formula  symmetry  system  method  remark  result
o-ZrO2(111) surface (polar Pca21 phase)  -  polar axis c, bare, lowest termination found, mean of both sides, with O²⁻ added on the polarization's positive face and O²⁻ taken off on its negative one  r2SCAN+rVV10  not checked against measurements  surface energy 1.51 J/m²
zincite (zinc(II) oxide)  -  vanadium incorporated on the Zn sublattice, defect charge of +3  r²SCAN  -  separation between the vanadium atom and each of its 4 nearest oxygen atoms 1.75 Å; V–O stretching force constant for the 4 nearest O neighbors 22.9 eV/Å²
CH3N(CH2)NH2 adsorbed on the Ru(0001) surface  -  -  rev-vdW-DF2  this method missed its lab check  formation energy relative to CH4(g), NH3(g) and H2(g) 1.70 eV
O interstitial defect in amorphous In2O3  -  where at net charge 0 the defect is a peroxide dumbbell, its two O ends bound to In at 2.23/2.31/2.49 Å and 2.16/2.43 Å respectively  HSE  a learned potential made the glass; not checked against measurements, and a related check on crystals missed; the RPA puts such levels lower in energy; one site in one model  transition level ε(0/-2) measured down from the CBM 0.43 eV
pair of neutral Be and Hf atoms in vacuum  -  lowest electronic state found, relative to the separated-atom limit  scalar-relativistic PBE0  not checked against measurements  E_int at R = 0.15 Å 8586.6 eV; E_int at R = 0.2 Å 4738.4 eV; E_int at R = 0.25 Å 2866.8 eV; E_int at R = 0.3 Å 1864.1 eV; E_int at R = 0.35 Å 1269.2 eV; E_int at R = 0.4 Å 887.5 eV
an extra Cu atom in amorphous Hf2Si2O5N2  -  charge +1, mean over cells  HSE06 on r2SCAN geometries  not checked against measurements; a learned potential made the glass  barrier to diffuse 10 Å from its lowest-energy site 1.49 eV
pristine monoclinic HfO2(-111)  -  surface Hf atom (bonded to 6 O, and to N of the adsorbate; 0.8 Å below the adsorbate-free surface's top heavy atom; one of 2 alike) beside intact adsorbed HfCp(NMe2)3, adsorbed at an areal density of 0.76/nm²  r2SCAN ΔSCF on r2SCAN+rVV10 geometries  its lab check passed, but had no case like this; less sure for a transition metal in a compound  Hf 4f7/2 core-level shift with respect to the substrate line -0.23 eV; Hf 4f7/2 XPS shift due to initial-state effects, measured from the substrate's own peak -0.23 eV; screening component of the substrate-referenced hafnium 4f7/2 binding-energy shift 0.00 eV
(10-10) LaCl3  -  reaction La* + 3 Cl* + TMEDA(g) → La vacancy + LaCl3(TMEDA)(g) (TMEDA = tetramethylethylenediamine) at a top La atom (originally bonded to 8 Cl), surface unit cell of 1.96 nm²  HSE06-D3(BJ)//r2SCAN+rVV10  not checked against measurements  energy change of the overall reaction per etched atom 2.88 eV
gas-phase abstraction reaction of TaCl5 with CH3 to give TaCl4 and CH3Cl  -  -  transition-state theory with Eckart tunneling on PW6B95-D3(BJ)//ωB97X-D3(BJ)  not checked against measurements; strong spin-orbit coupling is left out  log₁₀ of the rate coefficient in cm³ molecule⁻¹ s⁻¹ at 100 °C in the high-pressure limit -16.6; log₁₀ of the rate coefficient in cm³ molecule⁻¹ s⁻¹ at 200 °C in the high-pressure limit -15.7; log₁₀ of the rate coefficient in cm³ molecule⁻¹ s⁻¹ at 300 °C in the high-pressure limit -15.2; log₁₀ of the rate coefficient in cm³ molecule⁻¹ s⁻¹ at 400 °C in the high-pressure limit -14.7
hexagonal IrSnZr  P-62m, No. 189  r2SCAN-relaxed structure  LAK + Boltzmann transport with a constant mean free path  not checked against measurements  transverse ordinary magnetoresistance Δρ/ρ0 (three-axis mean, B × mean free path = 100 T·nm) 0.62 %; transverse ordinary magnetoresistance Δρ/ρ0 (three-axis mean, B × mean free path = 1000 T·nm) 42 %; longitudinal Lorentz-force magnetoresistance Δρ/ρ0 (three-axis mean, B × mean free path = 100 T nm) 0.20 %; longitudinal Lorentz-force magnetoresistance Δρ/ρ0 (three-axis mean, B × mean free path = 1000 T nm) 7.0 %
cubic trimolybdenum silicide  Pm-3n, No. 223  Si_i  RPBE + dilute-defect thermodynamics  not checked against measurements; a host atom left its site as it relaxed  low-T effective defect formation energy, E_f^eff, for the on-stoichiometry crystal 6.05 eV
AlCl3 on clean In0.5Ga0.5As(110)  -  molecularly adsorbed at 0.69 per nm²  r2SCAN+rVV10  the alloy is an ordered stand-in  shortest Cl_ads–In_surf bond distance 2.74 Å; shortest Cl_ads–Ga_surf bond distance 2.59 Å; shortest Al_ads–As_surf bond distance 2.45 Å; largest Al-Cl bond length change, adsorbed minus free molecule 0.133 Å
bare W(110) slab  -  reaction [C5H7O2]* + WCl5 → Cl* + [C5H7O2]WCl4* at a full inhibitor layer of acetylacetone (enol) (bound by Hacac → C5H7O2* + ½ H2; 2.7 per nm²), supercell area 1.48 nm², p_gas = 10 Pa  transition-state theory on optB88-vdW//r2SCAN+rVV10  not checked against measurements; from a constrained structure, not a true saddle; the top may be a constrained point on the way into the layer; with estimated vibrations  log10 of the reverse rate constant in s⁻¹ at 400 °C 6.6
aqueous cleavage of the In-O bond of In(OH)2(H2O)-OSn(OH)3 (a cluster model of an oxide of In, Ga, Zn or Sn, such as IGZO or ITO) by oxalic acid  -  1 M etchant, 3 more waters treated explicitly, bond from the metal to the incoming group forms first  ωB97M-V/C-PCM//B3LYP-D4  this method missed its lab check; the change with temperature is unreliable; the metal has fewer neighbors than in many solids, so may react far more easily than its film; the metal may hold too few waters; ωB97M-V's barriers on metals are below measured ones; forms with a further bridge, which can be much lower, were left out  log10 of the Eyring rate constant per bond (s⁻¹) at 80 °C and 1 M etchant 2.9
180-degree domain wall lying in (010) in ferroelectric Pca21 Hf0.964Y0.018Nb0.018O2  -  tetragonal component switched, polar layers matched across the boundary, locally orthorhombic Pbca, one sample of random alloy disorder on 168 sites  LDA on r2SCAN+rVV10 geometries  not checked against measurements; its three steps pass no Y  mean barrier for the wall to move one step, held flat (with oxygen crossing the cation plane) 287 mJ/m²
Si-terminated fluorite CoSi2(111) / 7 atomic planes of Ta-terminated rock-salt TaN(111) / Si-terminated fluorite CoSi2(111) junction  -  layers named in order from the bottom, domain matching 9:13:9 in surface cells, strain within 0.4%, close-packed rows offset in azimuth by 14° then 14° relative to the preceding layer, two leads crystallographically aligned  r²SCAN  an idealized interface; a lower structure may exist  interlayer separation d (lower CoSi2/TaN) 1.97 Å; d_min(Si-N) between the bottom CoSi2 and the TaN 3.29 Å; d_min(Si-Ta) between the bottom CoSi2 and the TaN 2.43 Å; d_min(Co-N) between the bottom CoSi2 and the TaN 3.30 Å; d_min(Co-Ta) between the bottom CoSi2 and the TaN 2.69 Å